Simulation summary

| Compound | Space group | Case | Functional | Remark | Result |
|---|---|---|---|---|---|
| aluminum | Fm-3m | interstitial H paired with Si substituting for Al, 108-site supercell, 1.91 Å apart, sharing no host neighbours, H beside 3 Al | RPBE on rescaled r²SCAN geometries | not checked against measurements; takes r2SCAN's k-mesh correction, which is too large for this functional | binding energy (positive if they attract) -0.059 eV |
| Hf single atom on pristine GaS monolayer, free-standing | - | - | r²SCAN+rVV10 | this method missed its lab check; may not be converged; a lower state that displaces an atom of the sheet isn't counted | binding energy (at its deepest site, against the free atom, positive if bound) 2.78 eV; energy relative to bulk Hf (at its deepest site) 3.91 eV |
| one Au adatom on free-standing monolayer h-BN with a four-atom hole (one N and its three neighbours) whose 6 rim atoms each carry one H | - | - | r²SCAN+rVV10 | this method missed its lab check | binding energy (at its deepest site, against the free atom, positive if bound) 0.68 eV; energy relative to the free atom (at the transition state for passing through) 0.49 eV; energy relative to bulk Au (at its deepest site) 3.14 eV; energy relative to bulk Au (at the transition state for passing through) 4.30 eV; energy relative to an adatom on the pristine sheet (at its deepest site) -0.13 eV; energy relative to an adatom on the pristine sheet (at the transition state for passing through) 1.03 eV |
| one Cr atom on free-standing pristine monolayer 1H-MoSe2 | - | - | RPBE on r²SCAN+rVV10 geometries | the same calculation in r2SCAN+rVV10 missed its lab check | binding energy (at its deepest site, against the free atom, positive if bound) 0.64 eV; energy relative to the free atom (at the transition state for passing through) 0.85 eV |